Crystal & Case & Functional & Remark & Result \\
\hline
C-substituted InP (F-43m, 3.12% C occupancy on the In site, 6.1×10²⁰ cm⁻³) & periodic array of neutral dopants, at the undoped r2SCAN+rVV10 lattice, site symmetry 3m, no spin-orbit coupling & DFT (r2SCAN) & not checked against measurements; another form is close in energy, and other methods may prefer it & magnetic moment per dopant atom 1 Bohr magnetons; C magnetic moment 0.33 Bohr magnetons; local magnetic moment on the neighbors of C 0.02 Bohr magnetons \\
F-43m 3C-SiC with 1.56% N occupancy of the Si site (7.6×10²⁰ cm⁻³) & periodically repeated neutral impurity with 3m point symmetry, at the pure host's r2SCAN lattice constants, SOC not included & DFT (r2SCAN) & not checked against measurements & magnetic moment per dopant atom 1 Bohr magnetons; N magnetic moment 0.20 Bohr magnetons; local magnetic moment on the neighbors of N 0.29 Bohr magnetons \\
InGaZnO4 (R3m) with Nb on 11.1% of the Ga sites (1.4×10²¹ cm⁻³) & crystal with Ga and Zn in separate layers, periodic array of neutral dopants, at the undoped r2SCAN lattice, site symmetry m, no spin-orbit coupling & HSE06 on r2SCAN geometries & not checked against measurements; another form is close in energy, and other methods may prefer it & magnetic moment per dopant atom 1 Bohr magnetons; Nb magnetic moment 0.78 Bohr magnetons; local magnetic moment on the neighbors of Nb 0.04 Bohr magnetons \\
In-substituted 4H-SiC (P63mc, 6.25% of Si atoms replaced, dopant density 3.0×10²¹ cm⁻³) & neutral dopant in a periodic supercell, hexagonal site with 4 C neighbors, undoped r2SCAN lattice parameters, 3m site symmetry, without SOC & HSE06 on r2SCAN geometries & not checked against measurements; another form is close in energy, and other methods may prefer it; its carriers are neither clearly free nor bound & magnetic moment per dopant atom 0.78 Bohr magnetons; In magnetic moment 0.09 Bohr magnetons; local magnetic moment on the neighbors of In 0.41 Bohr magnetons \\